Computed values

crystal	symmetry	functional	calculated bandgap [eV]
K2Ni2USe4	P-1, triclinic	hybrid DFT (HSE06)	1.71
Li5NiMn2O8	C2/m, monoclinic	r2SCAN+U	1.14